Computed values

Compound	Space group	Functional	Result
orthorhombic In3AgBa	Cmcm	r2SCAN meta-GGA	average Bader volume per Ba atom 29.0 Å^3; average Bader volume per Ag atom 26.7 Å^3; average Bader volume per In atom 28.5 Å^3
triclinic C22H24CuN4O4	P-1	r2SCAN+rVV10	average Bader volume per N atom 13.3 Å^3; average Bader volume per H atom 6.4 Å^3; average Bader volume per Cu atom 12.0 Å^3; average Bader volume per C atom 9.0 Å^3; average Bader volume per O atom 16.7 Å^3